First-principles data

Co3PdNi2 in P3m1 by MACE-MPA-0 (machine-learned potential) -> shear modulus (Hill average) 98.00 GPa, Young's modulus (Hill average) 252.1 GPa, elastic constant C11 344.9 GPa, elastic constant C12 141.3 GPa, elastic constant C13 105.8 GPa, elastic constant C33 373.7 GPa
ordered In0.25Ga0.75S in P3m1, No. 156 by PET-MAD-S 1.6+D3(BJ) (machine-learned potential) -> shear modulus (Hill average) 21.50 GPa, Young's modulus (Hill average) 54.22 GPa, elastic constant C11 107.9 GPa, elastic constant C12 35.17 GPa, elastic constant C13 12.47 GPa, elastic constant C33 44.65 GPa
ordered TiSe0.5Te1.5 in P3m1, No. 156 by PBE+D3(BJ) -> shear modulus (Hill average) 13.02 GPa, Young's modulus (Hill average) 35.03 GPa, elastic constant C11 70.72 GPa, elastic constant C12 34.96 GPa, elastic constant C13 23.23 GPa, elastic constant C33 47.43 GPa
ordered Mg0.75Cd0.25Te in P-43m, No. 215 by GGA-PBEsol -> shear modulus (Hill average) 12.18 GPa, Young's modulus (Hill average) 33.01 GPa, elastic constant C11 47.62 GPa, elastic constant C12 32.90 GPa, elastic constant C44 17.08 GPa
cesium telluride in Fm-3m, No. 225 by PET-OMat-S (machine-learned potential) -> shear modulus (Hill average) 4.13 GPa, Young's modulus (Hill average) 10.88 GPa, elastic constant C11 16.72 GPa, elastic constant C12 6.46 GPa, elastic constant C44 3.58 GPa, Poisson's ratio (Hill average) 0.316
Cu2InGaO4 in P-3m1 by BLYP -> shear modulus (Hill average) 36.57 GPa, Young's modulus (Hill average) 98.86 GPa, elastic constant C11 142.3 GPa, elastic constant C12 69.48 GPa, elastic constant C13 78.87 GPa
As2 Ga6 P1 Sb3 in P31m, No. 157 by SevenNet-l3i5 (machine-learned potential) -> shear modulus (Hill average) 23.85 GPa, Young's modulus (Hill average) 61.42 GPa, elastic constant C11 80.01 GPa, elastic constant C12 32.73 GPa, elastic constant C13 29.26 GPa, elastic constant C33 91.63 GPa
ordered InAs0.4Sb0.6 in R3m, No. 160 by PET-OMat-S (machine-learned potential) -> shear modulus (Hill average) 18.53 GPa, Young's modulus (Hill average) 48.11 GPa, elastic constant C11 68.62 GPa, elastic constant C12 28.51 GPa, elastic constant C13 21.47 GPa, elastic constant C33 78.22 GPa